{"formula": "diffusion of the pair of substitutional Nb and a vacancy on Al sites along the Σ5 (210)[001] symmetric tilt grain boundary in L12 Al3Sc", "xc": "DFT-PBEsol", "remark": "not checked against measurements", "energy barrier to migration along [001] [eV]": 0.79, "energy barrier to migration along [1-20] [eV]": 1.23, "minimum migration barrier over directions, relative to the bulk value [eV]": -0.52, "migration barrier in the easiest direction minus the bulk's, plus the segregation energy [eV]": -1.77}